First-principles data

Q: What does r²SCAN give for LiNpO4 (space group R-3m)?
A: The total (electronic + ionic) dielectric constant is 29.6.

Q: What does r²SCAN give for monoclinic Dy4TiS6 (space group No. 12)?
A: The compression modulus is 76 GPa.

Q: What does r²SCAN give for orthorhombic PtAu2Al6 (space group No. 71)?
A: The magnetic moment per atom is 0.00 Bohr magnetons per atom.

Q: What does PBE give for cubic LaRhBi (space group No. 216)?
A: The magnetic moment per atom is 0.00 Bohr magnetons per atom.